{"formula": "inverse spinel zinc orthostannate", "sg": "Imma", "case": "(110) slab", "xc": "r2SCAN+rVV10", "surface energy γ [J/m²]": 1.40}
{"formula": "tetragonal BaCuSeF", "sg": "P4/nmm", "case": "(101) slab", "xc": "r2SCAN", "surface energy γ [J/m²]": 0.47}
{"formula": "PrAuCd", "sg": "P-62m", "case": "(10-11) surface", "xc": "r2SCAN", "surface energy γ [J/m²]": 1.04}
{"formula": "monoclinic Cs2TiSe4", "sg": "C2/m", "case": "(20-1) slab", "xc": "r2SCAN+rVV10", "surface energy γ [J/m²]": 0.24}
{"formula": "MgHgSi2P4", "sg": "I-4", "case": "(101) surface", "xc": "r2SCAN+rVV10", "surface energy γ [J/m²]": 0.99}
{"formula": "trigonal Ru2Al3", "sg": "P-3m1", "case": "(02-21) slab", "xc": "r2SCAN", "surface energy γ [J/m²]": 1.96}
{"formula": "orthorhombic BaAg2GeTe4", "sg": "I222", "case": "(001) slab", "xc": "r2SCAN", "surface energy γ [J/m²]": 0.27}
{"formula": "orthorhombic zirconium monogermanide", "sg": "Cmcm", "case": "(111) slab", "xc": "r2SCAN", "surface energy γ [J/m²]": 1.19}
{"formula": "monoclinic Hg2CdTe3", "sg": "Cc", "case": "(22-1) slab", "xc": "r2SCAN+rVV10", "surface energy γ [J/m²]": 0.34}
{"formula": "orthorhombic Sc3GeSe2", "sg": "Immm", "case": "(001) slab", "xc": "r2SCAN", "surface energy γ [J/m²]": 0.87}
{"formula": "cubic PtBiSb", "sg": "P2_13", "case": "(201) slab", "xc": "r2SCAN", "surface energy γ [J/m²]": 0.82}
{"formula": "orthorhombic La3AgO", "sg": "Cmcm", "case": "(001) slab", "xc": "r2SCAN+rVV10", "surface energy γ [J/m²]": 1.02}
{"formula": "monoclinic Ca2Si2Sb3P", "sg": "C2", "case": "(021) slab", "xc": "r2SCAN", "surface energy γ [J/m²]": 0.58}
{"formula": "FeCo5Al4", "sg": "P4/mmm", "case": "(111) surface", "xc": "r2SCAN", "surface energy γ [J/m²]": 2.52}
{"formula": "orthorhombic Nb2Sb24O41", "sg": "P222", "case": "(100) slab", "xc": "r2SCAN", "surface energy γ [J/m²]": 0.30}
{"formula": "triclinic Na13Cd2", "sg": "P-1", "case": "(1-10) slab", "xc": "r2SCAN+rVV10", "surface energy γ [J/m²]": 0.32}
{"formula": "monoclinic Ga2Si2O7", "sg": "P2_1/c", "case": "(001) slab", "xc": "r2SCAN+rVV10", "surface energy γ [J/m²]": 1.13}
{"formula": "monoclinic RbAgPS3", "sg": "P2_1/c", "case": "(011) slab", "xc": "r2SCAN", "surface energy γ [J/m²]": 0.14}
{"formula": "Rb2MgTe2", "sg": "Ibam", "case": "(100) surface", "xc": "r2SCAN+rVV10", "surface energy γ [J/m²]": 0.30}
{"formula": "rhombohedral Nb3Mo13", "sg": "R-3m", "case": "(02-21) slab", "xc": "r2SCAN", "surface energy γ [J/m²]": 3.21}
{"formula": "rhombohedral ordered Sr0.75Ca0.25Ge2", "sg": "R32", "case": "(0001) slab", "xc": "r2SCAN", "surface energy γ [J/m²]": 0.64}
{"formula": "monoclinic Li6In3Sn", "sg": "P2_1/m", "case": "(100) slab", "xc": "r2SCAN", "surface energy γ [J/m²]": 0.55}
{"formula": "tetragonal MgCdSn2P4", "sg": "I-4", "case": "(001) slab", "xc": "r2SCAN", "remark": "may be polar", "surface energy γ [J/m²]": 0.88}
{"formula": "bcc sulfur hexafluoride", "sg": "Im-3m", "case": "(321) slab", "xc": "r2SCAN+rVV10", "remark": "perhaps lowered by a distortion", "surface energy γ [J/m²]": 0.05}